Calculated properties

[mBJ] ordered Hg0.25Zn0.75S [Pmn2_1], B dopant on a Zn site (site 1 of 2), 8.33% B: calculated largest gap near EF = 2.307 eV, calculated occupied-unoccupied gap = 0.000 eV
[DFT (PBEsol)] FrLuS2 [P63/mmc], Hf substituting for Lu, 1 in 8: calculated largest gap near EF = 1.529 eV, calculated occupied-unoccupied gap = 0.000 eV